{"formula": "rocksalt MgO with 1 Al_Mg and 1 N_O per 16 f.u.", "case": "minimum-energy configuration among those sampled, fully optimized, I4mm symmetry, a ≤ b ≤ c in pseudocubic notation", "xc": "DFT (PBEsol)", "remark": "the same calculation in PBEsol on the r2SCAN+rVV10 structure missed its lab check", "electronic dielectric constant along a": 3.32, "ε∞ along b": 3.31, "c-axis electronic dielectric constant": 3.31}
{"formula": "silicon (Si)", "case": "defect pair of sodium in an interstitial position and a substitutional zinc impurity, charge 0, spin 1/2, about Cs symmetry, nucleus: Si with 4 Si at 2.35 to 2.36 Å, 6.05 Å from the atom with the most spin", "xc": "DD-PBE0 on HSE06 geometries", "remark": "probably depends on the cell's size", "spin density integrated over the atom's Voronoi cell [electrons]": 0.023}
{"formula": "elementary step *CH3CH2I → *C2H5 + *I on Ru(0001) in the presence of 1.9 adsorbed MeCp per nm²", "case": "1.59 nm² surface supercell", "xc": "harmonic transition-state theory on optB88-vdW//rev-vdW-DF2", "remark": "the same calculation in rev-vdW-DF2 missed its lab check on clean surfaces' barriers; any barrier to entering the layer is left out; further bonds break past the saddle", "log10 of the reactive sticking coefficient at 300 °C, neglecting site blocking by the layer": 0.0}
{"formula": "α-cristobalite SiO2(101) with 4.9 single silanols per nm²", "case": "band of the Si-O stretch of OH bonded to Si (mixed with the bend of OH bonded to Si; motion of the slab's own bonds; 5 modes per cell) at the reacting site before the step O-SiMe3* + HfCl4 → O-HfCl3* + SiMe3Cl (earlier: SiMe3(NMe2) binds at O-H and loses NMe2 as HNMe2), 1.6 nm² cell", "xc": "rev-vdW-DF2", "remark": "not checked against measurements", "infrared intensity I⊥ (per cell, field perpendicular to the surface plane) [km/mol]": 360}
{"formula": "polar orthorhombic ZrO2 (space group Pca2_1) with 6.25% of the cations replaced by La and 6.25% by Nb", "case": "(001) film under -2% biaxial strain, one quasirandom Zr28La2Nb2O64 supercell, lowest of the unconstrained polarization-reversal paths found, 32 f.u. reversed", "xc": "r2SCAN meta-GGA", "remark": "not checked against measurements", "ferroelectric switching barrier [meV per formula unit]": 17.4}
{"formula": "an N vacancy with added O near the interface of Si3N4 on the polar faces of GaN", "case": "1.4 Å into the amorphous Si3N4 from interface 2, the N face, (000-1), of GaN against Si3N4", "xc": "HSE06 hybrid DFT", "remark": "one site in one model; not checked against measurements", "binding energy with respect to atomic O (positive = exothermic binding), q = +1 → +1 [eV]": 7.52, "binding energy with respect to atomic O (positive = exothermic binding), q = 0 → 0 [eV]": 7.14, "binding energy with respect to atomic O (positive = exothermic binding), q = -1 → -1 [eV]": 7.95, "energy cost of removing the bound O as a free atom with the Fermi energy at the valence band edge Ev of GaN [eV]": 7.52, "energy released on binding a free O atom with the Fermi level in the middle of the GaN band gap [eV]": 7.52, "binding energy relative to an isolated O atom with the Fermi level at the conduction band minimum of GaN (positive = bound) [eV]": 7.95}
{"formula": "a Si dangling bond (backed by three Si) near the interface of HfSiO4 on Si(001)", "case": "0.6 Å into the Si from interface 1, the upper (001) face of Si against HfSiO4, total charge 0, reaction: among the atoms of Si• + HCl, a step that breaks Cl-H and forms Si-H", "xc": "LC-ωPBE", "remark": "one path at one site in one model; not checked against measurements", "ΔEIS vs. DB⁰ + HCl(g) [eV]": 0.74}
{"formula": "monoclinic hafnia", "case": "defect pair of a zirconium-for-hafnium substitution and a lanthanum-for-hafnium substitution, charge +2, spin 3/2, about C1 symmetry, nucleus: O with 1 Zr at 2.10 Å, 2 Hf at 2.10 to 2.24 Å and 1 O at 2.31 Å, 8.02 Å from the atom with the most spin", "xc": "r2SCAN on HSE06 geometries", "¹⁷O CQ [MHz]": -6.35, "spin density integrated over the atom's Voronoi cell [electrons]": 0.403}
{"formula": "reaction Al(CH3CH(CH2)CH3)(Me-amd)* → Al(Me-amd)* + CH3CH(CH2)CH3* on Al/Cu-terminated θ-CuAl2(101)", "case": "Me-amd: N,N'-dimethylacetamidinate", "xc": "rev-vdW-DF2", "remark": "this method missed its lab check", "forward barrier Ea,fwd, referenced to the adsorbed reactant [eV]": 0.66}
{"formula": "clean α-Al2O3(1-102) surface", "case": "ordered monolayer of the phosphonic acid C12H27O3P (R-PO(OH)2 → RPO3H* + H*, R = dodecyl, H* on a surface anion)", "xc": "r2SCAN+rVV10 on rev-vdW-DF2 geometries", "remark": "this kind of calculation missed its lab check; at one density or more, protons moved, so the layer isn't quite the equation's product", "optimal packing density in terms of energy per molecule, comparing 2.74 and 4.11 [molecules/nm²]": 4.11}
{"formula": "palladium (Pd)", "sg": "Fm-3m", "case": "bromine in an interstitial position, minimum-energy position, CN = 6 (Br–Pd), via dissociation of HBr into dissolved Br and free H2", "xc": "r2SCAN meta-GGA", "remark": "not checked against measurements; run without spin, though r2SCAN would give the crystal moments; the small cell strains the interstitial, raising its energy", "heat of solution without zero-point correction [eV]": 4.47, "ZPE-corrected solution energy [eV]": 4.49}
{"formula": "bare anatase TiO2(001) surface", "case": "etch step CF3I(g) → CF3 (on 1 O and 1 Ti) + I (on 1 Ti), with the surface's Ti-O parted (CF3I breaking its C-I bond), surface unit cell of 1.28 nm²", "xc": "transition-state theory on HSE06-D3(BJ)//r2SCAN+rVV10", "remark": "not checked against measurements; the surface is metastable, as it has a lower form", "log10 of the reaction rate per free site (s⁻¹) from the gas at 1 Torr and 250 °C": -8.4, "log10 of the reaction rate per free site (s⁻¹) from the gas at 1 Torr and 600 °C": -4.3, "log10 of the unimolecular rate constant in s⁻¹ at 25 °C, adsorbed state to transition state": -21.6, "log10 of the unimolecular rate constant in s⁻¹ at 250 °C, adsorbed state to transition state": -6.8, "log10 of the unimolecular rate constant in s⁻¹ at 600 °C, adsorbed state to transition state": 1.0}
{"formula": "4H-SiC(0001) fully terminated by H on the top-layer Si atoms, one per atom", "case": "reaction Si-H* + AlMe3 → Si-AlMe2* + CH4 (ligand exchange on a hydrogen-ended surface), 0.98 nm² surface cell", "xc": "transition-state theory on HSE06-D3(BJ)//r2SCAN+rVV10 with a CCSD(T) cluster correction", "remark": "not checked against measurements; on the hexagonally stacked one of this polytype's two terraces", "common logarithm of the rate coefficient in s⁻¹ for reaction from the adsorbed state at T = 300 °C": -4.8, "common logarithm of the rate coefficient in s⁻¹ for reaction from the adsorbed state at T = 400 °C": -2.3}
{"formula": "amorphous Ga-Zn oxide (Ga:Zn = 2:1)", "case": "Zn atom (bonded to 5 O at 1.95 to 2.45 Å), defect-free, quenched sample 6", "xc": "LAK on r2SCAN geometries", "remark": "such values missed their lab check; a learned potential made the glass", "zinc-67 quadrupolar coupling C_Q [MHz]": 26.0}
{"formula": "(2×1)-reconstructed diamond(100) surface, each dimer carbon bonded to a single H", "case": "etch step (*C)2(*CH)CH + HF(g) → (*C)(*CH)CHF + *CH (HF breaking the C-C back bond), 1.01 nm² supercell", "xc": "r2SCAN+rVV10", "remark": "this method missed its lab check on barriers", "intrinsic activation barrier (referenced to the adsorbed reactants) [eV]": 4.37, "barrier height relative to the separated reactants [eV]": 4.23, "backward barrier [eV]": 0.90, "overall energy barrier (largest rise from any state to a later one) [eV]": 4.37}
{"formula": "Cl on O's site in amorphous InGaZnO4", "case": "at an O site originally bonded to Zn at 1.91 Å, In at 2.16 Å, In at 2.16 Å, In at 2.29 Å, Fermi level at the conduction band minimum, against ½Cl2 and ½O2", "xc": "HSE06 (relaxed in HSE06)", "remark": "a learned potential made the glass; not checked against measurements; one site in one model", "E_form, charge state +1 [eV]": 2.44}
{"formula": "indium(III) phosphide (InP)", "case": "mercury-for-indium substitution, most stable geometry for each charge state", "xc": "HSE06 hybrid DFT", "formation enthalpy change ΔHf of the defect (q = -1, EF = E_VBM) at -1.5% hydrostatic volumetric strain [meV]": -6, "formation enthalpy change ΔHf of the defect (q = -1, EF = E_VBM) at +1.5% hydrostatic volumetric strain [meV]": 4, "strain-induced shift in formation energy under -2% in-plane biaxial strain on (001), q = -1, EF = E_VBM [meV]": -85, "strain-induced shift in formation energy under +2% in-plane biaxial strain on (001), q = -1, EF = E_VBM [meV]": -125, "strain-induced shift in formation energy for charge state q = -1 with EF at the valence band maximum, uniaxial stress along [110], ε = -1% [meV]": -53, "strain-induced shift in formation energy for charge state q = -1 with EF at the valence band maximum, uniaxial stress along [110], ε = +1% [meV]": -31}
{"formula": "amorphous In-Ga-Zn-O (In:Ga:Zn = 2:3:1)", "case": "Ga atom (bonded to 4 O at 1.83 to 1.93 Å) (the lower in coupling of 2 such), non-defective cell, melt-quench realization 4", "xc": "LAK on r2SCAN geometries", "remark": "such values missed their lab check; a learned potential made the glass; the sign means little, as η is near 1", "gallium-71 quadrupolar coupling C_Q [MHz]": 14.8}
{"formula": "wurtzite AlN", "sg": "P63mc", "case": "As on Al's site, net spin 1 μB at charge -3 and 0 μB at charge -4", "xc": "r2SCAN meta-GGA", "remark": "one charge is never the lowest (negative U); an unsure charge correction; one charge would lose its carrier to a band; such values missed their lab check", "relaxation energy in charge state -3, from the equilibrium geometry of charge state -4 [eV]": 0.80, "electron–phonon coupling strength (Huang–Rhys factor) in charge state -3, from the geometry of charge state -4": 16, "1D effective phonon energy ħΩ, charge -3, -3/-4 CCD [meV]": 43, "relaxation energy in charge state -4, from the equilibrium geometry of charge state -3 [eV]": 0.90, "electron–phonon coupling strength (Huang–Rhys factor) in charge state -4, from the geometry of charge state -3": 17, "1D effective phonon energy ħΩ, charge -4, -3/-4 CCD [meV]": 45}
{"formula": "zinc-blende ZnS", "case": "defect pair of a sulfur-site vacancy and an aluminum-for-zinc substitution, charge -1, atom: Zn with 3 S at 2.44 to 2.95 Å and 1 Al at 2.49 Å, 1.7 Å from the defect", "xc": "HSE06 ΔSCF on r2SCAN geometries", "remark": "such values missed their lab check, which had only other elements", "Zn 2p BE shift vs. pristine crystal [eV]": -0.71}
{"formula": "wurtzite-type ZnO with lithium substituted on 4.17% and boron on 4.17% of the cation sites", "case": "zero stress, single Zn44Li2B2O48 SQS, lowest-energy unconstrained switching path found, 48 f.u. reversed", "xc": "DFT-LDA", "remark": "not checked against measurements", "ferroelectric switching barrier [meV per formula unit]": 62.0}
{"formula": "gallium(III) nitride (GaN)", "case": "defect pair of a cadmium-for-gallium substitution and a calcium-for-gallium substitution, total magnetic moment 1 μB for q = -1 and 0 μB for q = -2, metastable configuration at q = -2", "xc": "DD-r2SCAN", "remark": "the pair isn't bound at some charges; such barriers missed their lab check, and real ones can be far lower", "classical electron-capture energy barrier from the crossing of the configuration-coordinate curves, initial charge -1 [eV]": 0.86, "Marcus activation energy for electron capture by the defect in charge state -1 [eV]": 0.98, "Marcus hole-capture barrier, q = -2 [eV]": 0.49}
{"formula": "Ge(100)-(2×1) with one OH and one H on each dimer, all OH on the same side of the dimer row, after replacing 3.1 OH per nm² by Cl", "case": "surface unit cell of 1.28 nm²", "xc": "r2SCAN+rVV10", "Bader charge state (average net charge) of newly added Cl attached to 1 Ge [e]": -0.55, "⟨d(Cl–Ge)⟩ for added Cl bonded to 1 Ge [Å]": 2.177}
{"formula": "Ga-N bond breaking by H3PO4(aq) in GaN modeled as a GaF2(H2O)-NHGa(OH)2(H2O) cluster", "case": "explicit solvation by 3 further H2O, 1 mol dm⁻³ etchant, mechanism in which the metal first coordinates the new ligand", "xc": "ωB97M-V/SMD//B3LYP-D4", "remark": "this method missed its lab check; includes the metal's uptake of water; the metal may hold too few waters; forms with a further bridge, which can be much lower, were left out", "ΔG of the reactant complex vs. separated reactants (25 °C) [kJ mol⁻¹]": -30.5, "Gibbs free energy change at 25 °C from the separated reactants to transition state 1 (Ga-O bond-forming step) [kJ mol⁻¹]": -8.3, "relative Gibbs energy ΔG of the intermediate (bond uncleaved, incoming non-water group bound to the metal, 25 °C, separated reactants as zero) [kJ mol⁻¹]": -50.1, "free energy of the second transition state (Ga–N bond breaking and 2 hydrogen transfers) with respect to the isolated reactants at 25 °C [kJ mol⁻¹]": 20.3, "ΔGPC relative to isolated reactants (T = 25 °C) [kJ mol⁻¹]": -75.1}
{"formula": "α-quartz germania", "case": "bromine diffusing interstitially, path: the lowest for long-range travel along one line, charge +1", "xc": "DFT (PBEsol)", "remark": "not checked against measurements", "lowest eigenvalue of the saddle-point elastic dipole tensor relative to the orientation-averaged ground state (positive for lattice expansion) [eV]": -3.4, "intermediate principal component of the activation elastic dipole, saddle point minus orientation-averaged ground state (positive if it expands the crystal) [eV]": 2.7, "maximum eigenvalue of the elastic dipole difference P_saddle − ⟨Pgs⟩, with ⟨ ⟩ the average over orientations (positive = expansive) [eV]": 4.8}
{"formula": "reaction Mo(CH3C(CH2)(CH3)N)((CH3)3CN)(N(CH3)2)2* → Mo((CH3)3CN)(N(CH3)2)2* + CH3C(CH2)(CH3)N* on Mo/Si-terminated tetragonal MoSi2(110)", "xc": "harmonic transition-state theory on rev-vdW-DF2", "remark": "this method missed its lab check on barriers; the barrier may be too low, as DFT didn't follow the whole path", "log₁₀ of the forward rate constant kf (s⁻¹) at 200 °C": 8.0, "log₁₀ of the forward rate constant kf (s⁻¹) at 300 °C": 9.0, "log₁₀ of the forward rate constant kf (s⁻¹) at 400 °C": 9.7, "log10 of the reverse rate constant in s⁻¹ at 300 °C, per site at unit coverages": -3.4}
{"formula": "TiN(111) with a full NH adlayer extending the nitrogen sublattice", "case": "C atom (bonded to 3 H and C; one of 3 alike) of intact adsorbed AlEt3, surface concentration Γ = 1.08 nm⁻²", "xc": "r2SCAN on r2SCAN+rVV10 geometries", "remark": "an idealized termination", "Bader effective charge of carbon in the ground state [e]": 0.01}
{"formula": "reaction Ni(CH3CH(CH2)CH3)Cl* + H* → NiCl* + CH3CH(CH3)CH3* on Al-terminated Ni2Al3(10-11)", "xc": "RPBE//rev-vdW-DF2", "remark": "this method puts whole depositions too far uphill", "ΔE_rxn (species adsorbed separately) [eV]": -0.25}
{"formula": "TiSi", "sg": "Pnma", "case": "Sb migration by the interstitial mechanism, axes b < c < a", "xc": "PBEsol on r2SCAN geometries", "remark": "not checked against measurements", "diffusion barrier along [100] [eV]": 2.13, "migration barrier in all three dimensions [eV]": 3.07, "dissolution energy of Sb at the rate-limiting saddle point (reference: bulk antimony) [eV]": 7.67, "energy cost of the true interstitial over the most stable form, where it replaces a host atom on its site [eV]": 2.41, "activation energy for migration as a true interstitial, with no stop on a host atom's site [eV]": 0.66}
{"formula": "amorphous indium-zinc oxide (2:1 In:Zn)", "case": "O atom (bonded to 4 In; 2.94 Å from the defect) at an O vacancy holding one H (charge +1; as H on metal; the missing O was bonded to 4 In; nearest metals In at 1.9 Å, In at 2.4 Å, In at 2.4 Å, In at 2.8 Å and Zn at 3.5 Å)", "xc": "r2SCAN meta-GGA", "remark": "not checked against measurements; a learned potential made the glass; without the cell's charged background, about 0.2 eV higher per unit of positive charge; with the core hole its sign may differ", "initial-state O 1s core-level binding energy shift relative to the O average in the defect-free film [eV]": 0.32, "initial-state O 1s core-level binding energy shift relative to the same atom in the defect-free structure [eV]": 0.20}
{"formula": "BH3 adsorbed on Rh(211) precovered with 1.7 hfac per nm²", "case": "1.78 nm² cell, hfac: hexafluoroacetylacetonate", "xc": "RPBE//rev-vdW-DF2", "remark": "the same calculation in rev-vdW-DF2 missed its lab check on clean surfaces; the layer has a lower arrangement that the search missed; the search may have missed a lower arrangement of the layer; the clean surface's cell may differ in width", "change in E_ads with respect to the pristine surface (positive = less strongly bound) [eV]": 0.10}
{"formula": "Sn-doped GaSb (F-43m, 5.5×10²⁰ cm⁻³, 3.12% of Ga sites substituted)", "case": "periodically arranged neutral dopants, cell fixed to the undoped r2SCAN+rVV10 one", "xc": "r2SCAN meta-GGA", "remark": "rough, as the carriers share unlike valleys", "average relative change in lattice parameter for an unconstrained cell [%]": 0.377, "lattice strain Δa/a0 normalised by the number of dopant atoms per unit volume [Å3]": 6.87}